DFT results

DFT-LDA gives TaSiC2 (#186) a D(E) averaged from about 0.2 eV below to about 0.2 eV above EF of 0.366 states/eV per atom.

DFT-LDA gives a 2D sheet of HfSSe (remark: doubtful) an ionization potential (IP) of 5.79 eV.

DFT (PBE) predicts that CuMo3 (R-3m) has a ρ of 9.533 g/cc, a mean nearest-neighbour (NN) spacing of 2.729 Å, a lattice constant a of 2.729 Å, a c-axis length of 28.48 Å and a mean Mo-site bond distance (CN = 12) of 2.802 Å.

DFT (PBEsol) gives ThBi2 (P4/nmm) an elastic stiffness coefficient c44 of 20.56 GPa, a ν_VRH of 0.318, a longitudinal wave velocity of the polycrystalline aggregate of 3.099 km/s, a shear sound speed (polycrystalline) of 1.600 km/s and a Debye temperature from elastic wave velocities of 169.8 K.

SCAN gives InAlS3 (#8) a volume per atom of 21.0 Å³/atom.

DFT (PBEsol) gives Na3AsSe4 (I-43m) a lowest zone-center optical phonon frequency (negative if imaginary) of 54.11 cm-1.

When AuAl2 (Fm-3m) is measured, the Debye temperature is 297 K (CaF2 type, calorimetric, from 1.4-4.2 K heat capacity, low-temperature calorimetry). PET-OMAD-S (machine-learned potential) predicts that purple gold (AuAl2) has a longitudinal wave velocity of the polycrystalline aggregate of 4.414 km/s, a shear sound speed (polycrystalline) of 2.171 km/s and a Debye temperature from elastic wave velocities of 276.7 K.

PET-MAD-S 1.6 (machine-learned potential) predicts that HfZrVN3 (P-3m1) (P-3m1 order with 0% unlike pairs) has a formation energy per atom of -1.68 eV/atom.

PET-OMat-S (machine-learned potential) predicts that BeZn3S4 (#156) (ε_biax = -2% in the (11-20) plane) has a volume per atom of 18.3 Å³/atom.

DFT-LDA predicts that V2TaMoO8 (#65) has a total magnetic moment per atom of 0.34 Bohr magnetons per atom.

DFT (PBE) gives TiTaAl6 (#65) (ε_biax = -3% in the (010) plane) a volume per atom of 15.2 Å³/atom.

DFT (PBEsol) gives Ta2WC3 (#12) (under an applied pressure of 10 GPa) a distance from tungsten to the furthest atom in its first coordination sphere of 2.175 Å and a ΔV/V of -2.617 %.

DFT (PBEsol) gives a sheet of NbOBrI (+0.75% biaxial strain in its plane) a mean nearest-neighbour (NN) spacing of 2.280 Å, a z_max − z_min of the atomic positions of 4.162 Å, a shortest bond length from I to its first coordination sphere of 2.864 Å and a distance from iodine to the furthest atom in its first coordination sphere of 2.864 Å.

SCAN gives Ga5AlP6 (#157) a computed direct gap Eg,dir of 1.834 eV.

DFT (PBEsol) gives TaZr2Si3C6 (#156) a ρ of 5.641 g/cc, a mean nearest-neighbour (NN) spacing of 1.976 Å, a lattice constant a of 3.261 Å, a c-axis length of 16.62 Å and a mean Zr-site bond distance (CN = 4) of 2.132 Å.

r2SCAN meta-GGA predicts that TiZrVSi6 (#3) has a computed energy band gap of 0.00 eV.

DFT (PBE) gives HfW3Mo2N6 (C2/m) a volume per atom of 10.4 Å³/atom.

As measured, NiSi2 (Fm-3m) has a density of 4.83 g/cm³ (cubic, 298 K) and a = 5.395 Å (fluorite). DFT-LDA gives NiSi2 (#225) a ρ of 4.948 g/cc, a mean nearest-neighbour (NN) spacing of 2.322 Å, a lattice constant a of 5.362 Å and a mean Ni-site bond distance (CN = 8) of 2.322 Å.

PBE+D3(BJ) gives W3MoSe8 (Pmm2) (-1% biaxial strain in the (010) plane) a ΔE vs. the undeformed cell of 3.133 meV atom⁻¹ and an average in-plane stress (tensile positive) of -2.401 GPa.

PBE+D3(BJ) predicts that TaAsCl (#160) (under an applied pressure of 0.5 GPa) has a lattice constant a of 3.076 Å, a c-axis length of 41.92 Å, a ρ of 8.453 g/cc, a mean nearest-neighbour (NN) spacing of 2.615 Å, a shortest bond length from Cl to its first coordination sphere of 2.526 Å and a distance from chlorine to the furthest atom in its first coordination sphere of 2.527 Å.

PW91 predicts that high-temperature cubic Ni3Sn has a D(E) averaged from about 0.2 eV below to about 0.2 eV above EF of 0.673 states/eV per atom and an average band velocity magnitude at EF of 4.861 10⁵ m/s.

revPBE predicts that cubic HfO2 (#225) has an electron band mass of 0.85 m0.

DFT (PBE) predicts that WIrO6 (P4/mmm) (-1% biaxial strain in the (100) plane) has a c-axis length of 3.752 Å, a ρ of 7.271 g/cc, a mean nearest-neighbour (NN) spacing of 1.885 Å, a shortest bond length from Ir to its first coordination sphere of 1.876 Å, a distance from iridium to the furthest atom in its first coordination sphere of 1.894 Å and a strain component in the direction normal to (100) of 0.796 %.

PW91 gives MgAgZn2 (#225) (under an applied pressure of 12 GPa) a D(E) averaged from about 0.2 eV below to about 0.2 eV above EF of 0.205 states/eV per atom and an average band velocity magnitude at EF of 13.09 10⁵ m/s.